[r2SCAN+rVV10] amorphous SiO2 surface at a coverage of 4.1 OH per nm², C atom (in C2H6NSi; bonded to 3 H and N) of the adsorbed product of the step O-SiH(NMe2)2* → O-SiH(NMeCH2)* + HNMe2 (earlier: SiH(NMe2)3 binds at O-H and loses NMe2 as HNMe2), surface concentration Γ = 0.69 nm⁻² (remark: one small patch, and a learned potential made the glass; the surface is metastable, as it has a lower form; the product may have lower forms): C–H bond length = 1.09 angstrom, C–N bond length = 1.47 angstrom, vertical position with respect to the top non-H surface atom prior to adsorption = -0.2 angstrom